Computed values

orthorhombic CsHg$_{2}$GaSe$_{4}$ [I222], (001) face, d$_{slab}$ = 9.1 Å
functional: HISS
EA: 3.37 eV

ScInGa2N4 [C2/m], (010) surface, 6.3 Å film
functional: HSE
EA: 3.70 eV

monoclinic K$_{3}$BP$_{2}$ [C2/c], (110) face, d$_{slab}$ = 6.2 Å
functional: DFT-LDA
EA: 1.88 eV

orthorhombic LiCaSb [Pnma], (001) face, d$_{slab}$ = 16.4 Å
functional: GGA-PBEsol
EA: 1.87 eV